{"compound": "niobium-doped WSe2 with a dopant concentration of 10^19 cm⁻³, grown at 700 °C and anion share 0.7", "method": "r2SCAN", "remark": "an upper limit", "log10 of the compensating charge density in e/cm³": 12}
{"compound": "Cs2SrTa2O7", "space_group": "I4/mmm", "method": "hybrid DFT (HSE06)", "calculated VBM–CBM gap [eV]": 3.57}
{"compound": "InAu2Sc (111) surface", "space_group": "#225", "method": "r2SCAN+rVV10", "WF [eV]": 4.54}
{"compound": "neutral VV center with a back Sn atom in 3C-SiC with 3.25% ¹³C and 0.5% ²⁹Si", "method": "r2SCAN with broken-symmetry determinants", "triplet-to-singlet excitation energy [eV]": 0.16}
{"compound": "GaTlF6", "space_group": "#148", "method": "r2SCAN+rVV10", "electron effective mass for density of states calculations [m_e]": 0.56, "smallest principal value of the conduction-band effective mass tensor [m_e]": 0.53, "maximum directional electron effective mass [m_e]": 0.60, "vertical energy gap from the conduction band edge to the next band up [eV]": 5.00, "m*_DOS,h [m_e]": 10.45, "minimum eigenvalue of the hole effective-mass tensor [m_e]": 3.81}
{"compound": "RhLaGe", "space_group": "#59", "method": "r2SCAN+rVV10", "density [g/cm³]": 8.02, "signed distance to the hull of all other phases (positive above) [meV per atom]": 31, "cohesion energy [eV per atom]": 5.66, "DOS(EF) [per eV per atom]": 0.47}
{"compound": "PbSc3H", "space_group": "#221", "method": "r2SCAN+rVV10", "E_form [eV per atom]": -0.48}
{"compound": "Al-doped Ge (10^18.5 cm⁻³) grown at 900 °C", "method": "r2SCAN", "log₁₀ of the valence-band hole concentration in cm⁻³": 18.56, "acceptor ionization energy [eV]": 0.00709, "log10 dopant solubility [cm^-3]": 20.84}